Calculated properties

Calculations on the (100) surface of Rb2MgHF3 in Immm (4.0 Å film) with DFT-PBEsol yield a specific surface energy of 0.3 J/m².

Calculations on a (010) slab of Au3 In2 Sn1 in P2$_{1}$/m (film thickness 7.7 Å) with rev-vdW-DF2 (remark: doubtful: it includes the strain energy of another functional's geometry) yield a specific surface energy of 0.7 J/m².

With DFT-HSE06, we obtain for a (100) slab of Au8 Ga3 Sn2 in C2/m (film thickness 13.4 Å) (remark: doubtful: it includes the strain energy of another functional's geometry) a specific surface energy of 0.7 J/m².

With DFT-HSE06, we obtain for the (11-20) surface of Pd2AsTe in P-6m2 (7.9 Å film) (remark: doubtful: it includes the strain energy of another functional's geometry) a specific surface energy of 0.5 J/m².

Calculations on a (100) slab of Ba1 O3 Pt1 Sr1 in C2/m (film thickness 19.4 Å) with AM05 (remark: doubtful: it includes the strain energy of another functional's geometry) yield a specific surface energy of 0.6 J/m².

With PET-OMat-S (machine-learned potential), we obtain for a (11$\bar{2}$0) slab of Al2 Si2 Yb1 in P$\bar{3}$m1 (film thickness 12.4 Å) a specific surface energy of 1.0 J/m².

With r²SCAN+D3(BJ), we obtain for the (110) surface of La2AuP2O in C2/m (4.0 Å film) a specific surface energy of 1.1 J/m².

Calculations on a (11$\bar{2}$0) slab of As1 Hf1 P1 Zr1 in R3m (film thickness 7.3 Å) with DFT-HSE06 (remark: doubtful: it includes the strain energy of another functional's geometry) yield a specific surface energy of 1.8 J/m².

Calculations on a (11$\bar{2}$0) slab of As1 Au2 Ca2 Sb1 in P3m1 (film thickness 4.5 Å) with DFT-r2SCAN (remark: doubtful: it includes the strain energy of another functional's geometry) yield a specific surface energy of 0.8 J/m².

Calculations on the (11-20) surface of CaSn2 in R-3m (11.1 Å film) with DFT-PBEsol yield a specific surface energy of 0.8 J/m².

Calculations on a (001) slab of Au1 Zr1 in P4/nmm (film thickness 12.6 Å) with r²SCAN+SOC (remark: doubtful: it includes the strain energy of another functional's geometry) yield a specific surface energy of 2.2 J/m².

With DFT-HSE06, we obtain for a (100) slab of Ga3 Sr2 in Fdd2 (film thickness 10.4 Å) (remark: doubtful: it includes the strain energy of another functional's geometry) a specific surface energy of 0.7 J/m².

Calculations on a (100) slab of orthorhombic tungsten monoboride (film thickness 9.5 Å) with DFT-r2SCAN yield a specific surface energy of 3.8 J/m².

Calculations on a (110) slab of Ni3 Sr2 in Cmce (film thickness 4.5 Å) with r²SCAN+rVV10 yield a specific surface energy of 0.8 J/m².

Calculations on the (11-20) surface of Zr2Nb2CN3 in R3m (7.9 Å film) with TM (remark: doubtful: it includes the strain energy of another functional's geometry) yield a specific surface energy of 3.0 J/m².

Calculations on a (110) slab of Ru2 V3 in P4/mmm (film thickness 4.2 Å) with MACE-MPA-0 (machine-learned potential) yield a specific surface energy of 2.2 J/m².

With HISS, we obtain for the (010) surface of Ca3Zn2Ge4 in C2/m (6.3 Å film) (remark: doubtful: it includes the strain energy of another functional's geometry) a specific surface energy of 0.9 J/m².

With DFT-PBEsol, we obtain for a (11$\bar{2}$0) slab of Mg1 Pd4 Sc1 Sn2 in R$\bar{3}$m (film thickness 6.8 Å) a specific surface energy of 1.2 J/m².

With BLYP, we obtain for the (100) surface of SrCaMgAsSb in Cmc21 (9.0 Å film) (remark: doubtful: it includes the strain energy of another functional's geometry) a specific surface energy of 0.7 J/m².

Calculations on a (010) slab of Ga1 In1 S2 Se1 in Cm (film thickness 3.8 Å) with DFT-PBEsol yield a specific surface energy of 0.3 J/m².

With SevenNet-l3i5 (machine-learned potential), we obtain for the (11-20) surface of MgHg2ZnS4 in R3m (10.1 Å film) a specific surface energy of 0.3 J/m².

Calculations on a (100) slab of Co1 Ti1 in Pnma (film thickness 5.2 Å) with MACE-MPA-0 (machine-learned potential) yield a specific surface energy of 2.3 J/m².

With DFT-PBEsol, we obtain for the (110) surface of PrCrO4 in I41/amd (5.1 Å film) a specific surface energy of 0.7 J/m².

Calculations on a (001) slab of Ca1 Co1 F4 in I4$_{1}$/a (film thickness 10.9 Å) with CHGNet 0.3.0 (machine-learned potential) yield a specific surface energy of 0.3 J/m².

Calculations on a (10$\bar{1}$0) slab of ReB2-type ruthenium diboride (film thickness 10.0 Å) with DFT-PBEsol yield a specific surface energy of 2.6 J/m².

With PET-OMAD-S (machine-learned potential), we obtain for a (11$\bar{2}$0) slab of Ag1 O2 Tl1 in R$\bar{3}$m (film thickness 8.6 Å) a specific surface energy of 0.6 J/m².

With DFT-r2SCAN, we obtain for the (110) surface of AgZn4 in Immm (9.2 Å film) (remark: doubtful: the cells may differ in a second way, such as a distortion that only some of them made, so their differences needn't come from the stated change) a specific surface energy of 0.5 J/m².

With DFT-r2SCAN, we obtain for a (11$\bar{2}$0) slab of Co1 Ir3 in P$\bar{6}$m2 (film thickness 6.7 Å) (remark: doubtful) a specific surface energy of 2.9 J/m².

With optPBE-vdW, we obtain for a (11$\bar{2}$0) slab of N1 Sc2 in P6$_{3}$mc (film thickness 9.6 Å) (remark: doubtful: it includes the strain energy of another functional's geometry) a specific surface energy of 1.7 J/m².

With PET-OMat-S (machine-learned potential), we obtain for a (110) slab of Ac1 Cl1 S1 in F$\bar{4}$3m (film thickness 22.1 Å) a specific surface energy of 0.4 J/m².

With r²SCAN+rVV10, we obtain for a (11$\bar{2}$0) slab of Co1 O6 Se1 Sr1 in P312 (film thickness 9.7 Å) (remark: doubtful: it includes the strain energy of another functional's geometry) a specific surface energy of 0.9 J/m².

With DFT-PBEsol, we obtain for a (010) slab of Ge1 Ir1 Y1 in Pnma (film thickness 6.4 Å) a specific surface energy of 1.7 J/m².